[r2SCAN+rVV10] CoNi₃Si₄ [Pm, No. 6], uniaxial [010] strain of +3%: average DOS within approximately ±0.2 eV of the Fermi level = 0.275 states/eV per atom
[DFT (r2SCAN)] ordered Cd₀.₂₅Hg₀.₂₅Zn₀.₅S [P3m1, No. 156], ordering with P3m1 symmetry, 40% of pairs unlike: a-axis lattice constant = 3.968 Å, length of lattice vector c = 13.22 Å, density ρ = 5.270 g/cm3, mean distance to the closest neighbouring atom = 2.390 Å
[DFT (LDA)] Pb₂NCl [P4̄m2, No. 115]: volume = 25 Å³ per atom
[PBE+rVV10L] PbZrO2Br2 [P4mm] (remark: doubtful): hole effective mass (harmonic mean over directions) = 1.089 m0